Simulation summary

[HSE06] Sr2Ti6O11N2 [Cm]: calculated least direct gap = 3.09 eV, calculated band gap with spin-orbit coupling = 3.09 eV
[r2SCAN] Tm5InGa2 [I4/mcm]: energy of the cheapest swap of two unlike atoms = 0.52 eV
[r2SCAN] Mn5Co [Cmmm]: bulk modulus = 97 GPa
[HSE06] MgGeBr4 [R-3m]: calculated band gap = 3.17 eV
[HSE06] Sr3Ga4O9 [P-1]: calculated least direct gap = 4.73 eV, calculated band gap with spin-orbit coupling = 4.68 eV, density = 4.67 g/cm³, energy above competing phases = -15 meV/atom
[mBJ] ZnBeSi2N4 [P21]: calculated excess of the least direct gap over the band gap in mBJ = 0.20 eV
[r²SCAN+rVV10, without spin-orbit coupling, over all directions] InGaSe3 [P61]: mean electron mass = 0.17 m_e
[HSE06] Rb2CaWO2(PO4)2 [C2]: calculated band gap = 4.78 eV
[r2SCAN] ErIr3B2 [P6/mmm]: bulk modulus = 269 GPa
[r²SCAN+U] CaWO4 [P2/c]: calculated band gap = 4.02 eV
[r²SCAN+rVV10] FeGe8As7Te20 [Cm], ISPIN = 1: volume = 26.7 Å³/atom
[HSE06] Ge3TeSe2 [C2/m]: calculated least direct gap = 0.33 eV, calculated band gap with spin-orbit coupling = 0.09 eV